Calculations on an O vacancy near the interface of amorphous SiO2 on amorphous InGaZnO4 (model 2) (3.4 Å into the amorphous InGaZnO4 from interface 2, at a site bonded to 1 Ga + 1 In + 1 Zn) with hybrid DFT (HSE06) (remark: one site in one model; shallow levels aren't counted; includes a wider rearrangement of the stack; a lower structure may be missing) yield a stable charge with the Fermi level at the VBM of amorphous InGaZnO4 of 2 e and a stable charge with the Fermi level at the CBM of amorphous InGaZnO4 of 0.00 e.